DFT results

PrP5O14 in P2_1/c, monoclinic | DFT-r2SCAN | effective mass mn* for electrons 17° away from the c axis 0.56 m_e | mn* at 17° to the bc-plane normal 0.60 m_e | electron effective mass me* along the b direction 0.63 m_e
Cu6WSiS8 in P6_3mc, hexagonal | DFT-r2SCAN | in-plane electron effective mass m*ab 6.4 m_e | electron m* (∥ c) 7.6 m_e